First-principles data

compound; space group; case; method; remark; electronic density of states near the Fermi level (within about 0.4 eV) [states/eV per atom]; spin polarisation of the electronic states near the Fermi level [%]; total spin magnetic moment of the cell [μ_B]; highest spin moment of any atom [μ_B]
orthorhombic PuOsB₄; Cmmm, #65; neutral boron interstitial (Bᵢ), 24-atom host supercell; GGA-PBEsol; not the ground state; 0.861; 70.30; 17.66; 4.143